Calculated properties

Calculations on a V_N–F pair near the Si3N4/GaN heterointerface on the polar faces (Si3N4/GaN interface #1 (Ga-polar, (0001)), 3.4 Å on the amorphous Si3N4 side) with r2SCAN (remark: one site in one model; not checked against measurements) yield an energy gained by binding F, relative to interstitial F 4.7 Å into a-Si3N4, for E_F at the GaN valence-band edge of 4.39 eV, a F passivation (binding) energy vs. interstitial F at 4.7 Å depth in amorphous Si3N4, E_F − E_V = E_g/2 in GaN, positive if bound of 2.02 eV and an E_b (>0 bound) vs. interstitial F at 4.7 Å in a-Si3N4, E_F = E_CBM(GaN) of 1.16 eV.